Calculations on V2Se3 (space group Cm) with DFT-r2SCAN (remark: without LO-TO splitting) yield a maximum zone-center phonon frequency (no LO-TO splitting) of 351 cm⁻¹.

Calculations on LaPtGe3 (space group P2/m) with DFT-PBEsol (remark: without LO-TO splitting) yield a maximum zone-center phonon frequency (no LO-TO splitting) of 269 cm⁻¹.